DFT results

Compound, Symmetry, Case, Theory, Remark, Result, experiment
barium cerate, "Pnma, #62", -, DFT-r2SCAN, -, lattice thermal conductivity in its best direction at 300 K by the Boltzmann equation in r2SCAN 1.96 W/(m K), -
PtCd, P4/mmm, -, "r²SCAN, with independent particles", -, film's extinction coefficient k at 365 nm 2.36; film's refractive index n at 365 nm 1.89, -
antifluorite magnesium germanide, -, -, DFT-r2SCAN, -, density 3.14 g/cm³; energy above competing phases -103 meV/atom; cohesive energy 2.79 eV/atom, density = 3.08 g/cm³ (antifluorite)
Sr2PdHg, Fm-3m, -, r²SCAN+rVV10, -, density 7.26 g/cm³; energy above competing phases 78 meV/atom; cohesive energy 2.77 eV/atom; states at Fermi level 0.69 per eV per atom, -
Y2Re3Ru, "P63/mmc, #194", -, DFT-r2SCAN, -, calculated band gap 0.0 eV, -
Mn3Ir, "P63/mmc, #194", (20-21) face, DFT-r2SCAN, -, work function 4.4 eV, -
Sb2Te2S, "R-3m, #166", -, r²SCAN+D4 with independent particles and HSE06's gap, -, spread of the onset of absorption between polarisations 0.14 eV; limiting solar efficiency of a film 500 nm thick 12.4 %; electronic permittivity by independent particles 24.18; absorption coefficient at 589 nm 68.06 per μm, -
NdZnSbO, "P4/nmm, #129", -, HSEsol, without LO-TO splitting, highest zone-center phonon frequency 454 cm⁻¹, -
ordered Mg0.8Zn0.2S, "R3m, #160", -, DFT-HSE06, -, lattice thermal conductivity along a at 300 K by the Boltzmann equation in HSE06 20.11 W/(m K); lattice thermal conductivity along b at 300 K by the Boltzmann equation in HSE06 20.11 W/(m K); lattice thermal conductivity along c at 300 K by the Boltzmann equation in HSE06 9.97 W/(m K); free path beyond which half of the heat is carried at 300 K by the Boltzmann equation in HSE06 55.1 nm; mean lattice thermal conductivity with one isotope of each element at 300 K by the Boltzmann equation in HSE06 17.49 W/(m K); share of the heat-carrying phonons' scattering that is by four-phonon collisions at 300 K by the Boltzmann equation in HSE06 9.8 %, -
CaHg2Te3, Cc, -, ensemble Monte Carlo (on r²SCAN's valleys corrected by HSE06), -, mean velocity of electrons over their first 50 nm at 100 kV/cm 3.05 10⁷ cm/s; drift velocity of electrons at 100 kV/cm 0.47 10⁷ cm/s, -
ordered Ga0.25Al0.75N, "Pmn21, #31", -, DFT-r2SCAN, -, volume 11 Å³ per atom, -
ThNiAl, P-62m, -, r²SCAN with the coupling to phonons, -, Sommerfeld coefficient γ in r2SCAN 4.18 mJ/(mol K²), -
Ca4ZnO5, I4, (001) surface, DFT-r2SCAN, -, surface energy 0.8 J/m², -
ceria (cerium dioxide), -, -, Boltzmann equation in r²SCAN, -, "share of the lattice thermal conductivity that is tunnelling between modes at 300 K by the Boltzmann equation in r2SCAN 3.71 %; ratio of the best direction's lattice thermal conductivity to the worst's at 300 K by the Boltzmann equation in r2SCAN 1.00; lattice thermal conductivity in its worst direction at 300 K by the Boltzmann equation in r2SCAN 13.94 W/(m K); mean width of the phonons, as a share of their frequency, at 300 K by the Boltzmann equation in r2SCAN 2.23 %; mean lattice thermal conductivity in r2SCAN at 300 K 13.94 W/(m K)", "thermal conductivity = 0.117 W/(cm K) (ceramic, 320.3 K, sintered, density 6.20 g/cm3)"
Sr3Ni4In4, "I-43m, #217", "(310) face, no spin", DFT-PBEsol, -, surface energy 1.0 J/m², -
rhombohedral LaAlO3, R-3c, -, r²SCAN0, -, static dielectric constant 25, static permittivity = 24 (pseudocubic)